Simulation summary

compound; symmetry; case; theory; lowest optical phonon at the zone centre (negative if imaginary) [cm⁻¹]
Hf2Zr2S3Se5; P3m1; +3% biaxial strain in the (0001) plane; rVV10; 15.28
ordered Sn0.125Ge0.25Si0.625; Pmm2; -; GFN1-xTB (tight binding); 44.07